Calculated properties

| Formula | System | Functional | Remark | Relaxation volume (charge state +3, electron reservoir at the VBM) [Å³] | Relaxation volume (charge state +3, electron reservoir at the CBM) [Å³] |
|---|---|---|---|---|---|
| monoclinic HfO2 | N in an interstitial position, in the lowest form on its migration path | DFT-HSE06 | not checked against measurements | 8.3 | 8.5 |